Simulation summary

- ruthenium replacing one host atom in the outermost plane of the rhodium (110) surface: rev-vdW-DF2 (remark: this method missed its lab check on pure metals) substitutional formation energy E$_{form}$ (Ru supplied by solid ruthenium, Rh removed to solid rhodium) 0.40 eV, segregation energy relative to the equivalent site 5.2 Å below the surface (negative if this site is favored) 0.37 eV
- Ag in place of one Ir atom 4.6 Å below the stepped Ir(211) surface: RPBE on rescaled rev-vdW-DF2 geometries (remark: the same calculation in rev-vdW-DF2 missed its lab check on pure metals) substitutional formation energy E$_{form}$ (Ag supplied by solid silver, Ir removed to solid iridium) 1.64 eV
- substitutional O at a top-layer Si site of the Si-terminated tetragonal MoSi$_{2}$(112) surface, structural relaxation displaces oxygen from the site: RPBE on rescaled rev-vdW-DF2 geometries (remark: the same calculation in rev-vdW-DF2 missed its lab check on pure metals) substitution energy ΔE$_{sub}$ (O reservoir: H$_{2}$O gas minus H$_{2}$, Si reservoir: solid Si) 0.32 eV, segregation energy relative to the equivalent site 4.4 Å below the surface (negative if this site is favored) -3.55 eV
- Cu_Si in NiSi(111) (Ni/Si-terminated, site depth 2.5 Å), unit cell with b < a < c: r2SCAN+rVV10 on rescaled rev-vdW-DF2 geometries (remark: the same calculation in rev-vdW-DF2 missed its lab check on pure metals; run without spin, though it may be magnetic) substitutional formation energy E$_{form}$ (Cu supplied by solid copper, Si removed to solid silicon) 1.42 eV, segregation energy relative to the equivalent site 4.9 Å below the surface (negative if this site is favored) 0.14 eV
- one Mg atom replacing one Si atom 0.4 Å under the Si-terminated (10$\bar{1}$2) face of NbSi$_{2}$: BEEF-vdW on rescaled rev-vdW-DF2 geometries (remark: the same calculation in rev-vdW-DF2 missed its lab check on pure metals) substitutional formation energy E$_{form}$ (Mg supplied by solid magnesium, Si removed to solid silicon) 0.58 eV, segregation energy relative to the equivalent site 4.1 Å below the surface (negative if this site is favored) -1.06 eV
- single Cu_Co defect in the first atomic layer of CoSi$_{2}$(110) (Co/Si termination): BEEF-vdW on rescaled rev-vdW-DF2 geometries (remark: the same calculation in rev-vdW-DF2 missed its lab check on pure metals) energy to replace one cobalt atom with copper, using solid copper and ferromagnetic solid cobalt as reservoirs 0.63 eV, segregation energy relative to the equivalent site 3.8 Å below the surface (negative if this site is favored) -0.83 eV
- Si-terminated C54-TiSi$_{2}$(111) surface with one Si atom at 3.1 Å depth replaced by Ru, lattice parameters a < b < c: r2SCAN+rVV10 on rescaled rev-vdW-DF2 geometries (remark: the same calculation in rev-vdW-DF2 missed its lab check on pure metals; the clean surface is partly reconstructed) substitutional formation energy E$_{form}$ (Ru supplied by solid ruthenium, Si removed to solid silicon) 0.59 eV, segregation energy relative to the equivalent site 4.4 Å below the surface (negative if this site is favored) -0.46 eV
- single bromine solute atom on a substitutional site 4.2 Å below the (0001) surface of ruthenium: RPBE on rescaled rev-vdW-DF2 geometries (remark: the same calculation in rev-vdW-DF2 missed its lab check on pure metals) Br-for-Ru substitutional energy with μ(Br) = E(HBr, gas) − ½E(H$_{2}$, gas) and μ(Ru) = E(solid Ru) per atom 4.74 eV
- one silver atom incorporated on the nickel sublattice of NiSi$_{2}$ at 0.7 Å below the silicon-terminated (111) face, structural relaxation displaces silver from the site: RPBE on rescaled rev-vdW-DF2 geometries (remark: the same calculation in rev-vdW-DF2 missed its lab check on pure metals) energy to replace one nickel atom with silver, using solid silver and ferromagnetic solid nickel as reservoirs 2.05 eV
- single silver solute atom on a substitutional site 2.1 Å below the (111) surface of copper: BEEF-vdW on rescaled rev-vdW-DF2 geometries (remark: the same calculation in rev-vdW-DF2 missed its lab check on pure metals) substitutional formation energy E$_{form}$ (Ag supplied by solid silver, Cu removed to solid copper) 0.48 eV, segregation energy relative to the equivalent site 4.1 Å below the surface (negative if this site is favored) 0.00 eV
- substitutional Ru at a top-layer Si site of Co/Si-terminated CoSi(100): RPBE on rescaled rev-vdW-DF2 geometries (remark: the same calculation in rev-vdW-DF2 missed its lab check on pure metals; the clean slab may be magnetic) substitutional formation energy E$_{form}$ (Ru supplied by solid ruthenium, Si removed to solid silicon) 2.09 eV
- V on Ti's site in amorphous Ti42C17N41, mean over sites: RPBE on r2SCAN geometries (remark: not checked against measurements; a learned potential made the glass) substitution energy with bulk V and bulk Ti as reference states 1.02 eV